First-principles data

Compound, Space group, Functional, Result
AgCl8MnPb2, "P2/m, no. 10", r2SCAN+U+rVV10, average Bader volume of Ag 18.7 Å3; average Bader volume of Pb 23.3 Å3; average Bader volume of Mn 11.0 Å3; average Bader volume of Cl 30.3 Å3
GePtZn, "P4/nmm, no. 129", r2SCAN meta-GGA, average Bader volume of Pt 20.2 Å3; average Bader volume of Zn 12.2 Å3; average Bader volume of Ge 14.5 Å3
F6KMoTl2, "Fm-3m, no. 225", r2SCAN+U, average Bader volume of K 16.8 Å3; average Bader volume of Tl 31.4 Å3; average Bader volume of Mo 12.2 Å3; average Bader volume of F 15.6 Å3
Ba2Ca2Mg15, "R-3m, no. 166", r2SCAN meta-GGA, average Bader volume of Ba 33.2 Å3; average Bader volume of Ca 17.8 Å3; average Bader volume of Mg 29.2 Å3
AuPt4, "R-3m, no. 166", r2SCAN meta-GGA, average Bader volume of Pt 15.6 Å3; average Bader volume of Au 15.9 Å3
CoO4P, "Pca2_1, no. 29", r2SCAN+U, average Bader volume of Co 10.0 Å3; average Bader volume of P 2.8 Å3; average Bader volume of O 18.3 Å3
AgAl, Pmmn, r2SCAN meta-GGA, average Bader volume of Ag 20.6 Å3; average Bader volume of Al 12.1 Å3
CuLa3Se6, "P2_1/m, no. 11", r2SCAN+rVV10, average Bader volume of La 21.3 Å3; average Bader volume of Cu 14.1 Å3; average Bader volume of Se 30.0 Å3